| Formula | Symmetry | System | Method | Remark | Result |
|---|---|---|---|---|---|
| orthorhombic Pb3Cu2MnSc3 | Amm2, #38 | - | N12 | doubtful: it includes the strain energy of another functional's geometry | energy of mixing from ScCuPb and ScMnPb in the P-62m structure 27.66 meV/atom |
| BaAgSbSe3 | P21/m | (010) surface, 8.5 Å film | HSE06 | - | electron affinity 3.03 eV |
| (11-20)-oriented rhombohedral TlLiKSb surface | R3m, #160 | 9.4-Å-thick slab | HSE12 | - | calculated smallest direct gap 1.170 eV |
| tetragonal AuCo2Zr3 | P4/mmm, #123 | - | r2SCAN | - | calculated band gap 0.00 eV |
| hexagonal GaFe3Si2 | P6/mmm, #191 | - | PBEsol | - | lattice constant a 4.891 Å; lattice constant c 3.779 Å |
| Pt3B2 | R-3c | (10-10) surface, 6.8 Å film | r2SCAN | - | density of states within about 0.2 eV of the Fermi level 0.391 states/eV per atom |
| monoclinic Al2InP3 | Cc, #9 | - | rVV10 | - | calculated band gap 1.67 eV |
| (11-20)-oriented rhombohedral Pd3Mo surface | R-3m, #166 | 4.1-Å-thick slab | HSE06 | - | work function 4.51 eV |
| (100)-oriented orthorhombic Ga5NP4 surface | Imm2, #44 | 5.6-Å-thick slab | HSE06@PBE | - | calculated smallest direct gap 1.520 eV |
| AlBP2 | Pmn21 | Ga substituting for Al, 1 in 8 | PBEsol | - | substitution energy 0.26 eV |
| orthorhombic W2Nb2Ge3Si5 | Pmm2, #25 | - | r2SCAN | - | lattice constant a 4.643 Å; lattice constant b 4.646 Å; lattice constant c 8.109 Å |
| tetragonal FeNb4P | P4/mcc, #124 | - | LAK | - | density of states within about 0.4 eV of the Fermi level 0.830 states/eV per atom |